DFT results

Rb4SnO4 (P-1) | DFT-r2SCAN | calculated least direct gap 2.89 eV
MoSi2-type OsAl$_{2}$ | DFT-HSE06 | calculated least direct gap 2.08 eV
GaAsHI (Pmn21) | HSE06+D3 | calculated least direct gap 2.39 eV | density 4.69 g/cm³
rhombohedral BeGa$_{2}$O$_{4}$ (R$\bar{3}$) | DFT-r2SCAN | calculated least direct gap 3.78 eV
rhombohedral In$_{2}$S$_{3}$ (indium sulfide) (R$\bar{3}$m) | DFT-HSE06 | calculated least direct gap 1.93 eV [expt.: In2S3 (β, I41/amd): smallest direct gap 2.03 eV (300 K, optical)]
orthorhombic InCl$_{2}$F (Immm) | DFT-HSE06 | calculated least direct gap 5.04 eV
rhombohedral ZnGa$_{2}$GeO$_{6}$ (R3) | DFT-HSE06 | calculated least direct gap 4.19 eV
orthorhombic Si$_{2}$ON$_{2}$ (disilicon dinitride oxide) (Cmc2$_{1}$) | DFT-HSE06 | calculated least direct gap 6.68 eV
Pb3WN4 (I-43m) | DFT-HSE06 | calculated least direct gap 1.87 eV
tetragonal HgCd$_{2}$SeS$_{2}$ (I$\bar{4}$m2) | DFT-HSE06 | calculated least direct gap 1.30 eV
monoclinic InNbO$_{4}$ (indium niobate) (P2/c) | r2SCANh | calculated least direct gap 4.79 eV | calculated band gap with spin-orbit coupling 4.67 eV | density 6.28 g/cm³ | energy above competing phases -59 meV/atom
orthorhombic Ca$_{2}$SnTeO$_{7}$ (Imma) | DFT-HSE06 | calculated least direct gap 4.09 eV | density 5.18 g/cm³ | energy above competing phases -2 meV/atom